crystal; system; method; remark; Zn 2p XPS binding energy shift vs. the mean over Zn atoms in the defect-free film [eV]
amorphous In-Ga-Zn oxide (In:Ga:Zn = 3:1:1); "Zn atom (neighbours O at 1.88, 1.91 and 1.93 Å; nearest metal In at 3.02 Å), defect-free, quenched sample 6"; r2SCAN ΔSCF; "not checked against measurements; a learned potential made the glass"; 0.85
amorphous gallium zinc oxide with an atomic Ga:Zn ratio of 1:2; "Zn atom (neighbours O at 1.95, 1.95 and 2.05 Å; H at 1.75 Å; nearest metal Zn at 2.86 Å; 1.75 Å from the defect) at interstitial H (charge -1; as H on metal; nearest metals Zn at 1.7 Å, Zn at 1.8 Å, Zn at 1.9 Å, Zn at 2.6 Å and Zn at 3.3 Å)"; LAK ΔSCF on r2SCAN geometries; "not checked against measurements; a learned potential made the glass; usually not the lowest form at this charge; without the cell's charged background, about 0.2 eV higher per unit of positive charge"; 0.38
amorphous indium zinc oxide with an atomic In:Zn ratio of 1:5; "Zn atom (with a share of the trapped electrons; neighbours O at 1.97, 2.04 and 2.16 Å; nearest metal In at 2.61 Å; 3.68 Å from the defect) at an O vacancy holding one H (charge -1; as H on metal; the missing O was bonded to 2 In and 2 Zn; nearest metals Zn at 1.8 Å, In at 2.3 Å, In at 2.4 Å, Zn at 2.7 Å and Zn at 3.6 Å)"; HSE06 ΔSCF on r2SCAN geometries; "not checked against measurements; a learned potential made the glass; it may ionize in a larger cell; metals trap two of the electrons, and in HSE06 such forms are almost never as stable as charge +1; without the cell's charged background, about 0.2 eV higher per unit of positive charge"; -0.03
amorphous In-Ga-Zn oxide (In:Ga:Zn = 1:3:6); "Zn atom (with a share of the trapped electrons; neighbours O at 2.02, 2.02 and 2.08 Å; nearest metal Ga at 2.46 Å; 1.74 Å from the defect) at an O vacancy (charge 0; the missing O was bonded to 1 Ga and 3 Zn; nearest metals Ga at 1.4 Å, Zn at 1.7 Å, Zn at 1.8 Å, Zn at 2.5 Å and Zn at 3.5 Å)"; LAK ΔSCF on r2SCAN geometries; "not checked against measurements; a learned potential made the glass"; 0.10